Simulation summary

| formula | space group | system | theory | remark | result |
|---|---|---|---|---|---|
| As3In4P | Pmm2, orthorhombic | holes | HSE06 + SOC | - | S (600 K, doping 1e+18 cm⁻³) 554 uV/K; S (600 K, doping 1e+19 cm⁻³) 363 uV/K; S (600 K, doping 1e+20 cm⁻³) 188 uV/K; S (600 K, doping 1e+21 cm⁻³) 71 uV/K |
| tin(IV) fluoride | I4/mmm, tetragonal | electrons | HSE06 + SOC | - | S (600 K, doping 1e+18 cm⁻³) -510 uV/K; S (600 K, doping 1e+19 cm⁻³) -314 uV/K; S (600 K, doping 1e+20 cm⁻³) -136 uV/K |
| fluorite-type PtSn2 | Fm-3m | - | PBEsol + SOC | - | plasma frequency ω_p 5.4 eV; root mean square electron velocity on the Fermi surface 0.85 ×10⁶ m/s; density of states at the Fermi level for both spins 0.34 per eV per atom; electron-phonon coupling strength 0.35; λ_tr 0.36; λ_tr-weighted median phonon energy 9.4 meV |
| stannite-type copper magnesium tin sulfide | - | - | r²SCAN | signs depend on the cell's orientation | piezoelectric charge coefficient d14 -7.8 pC/N; piezoelectric charge coefficient d36 -3.7 pC/N |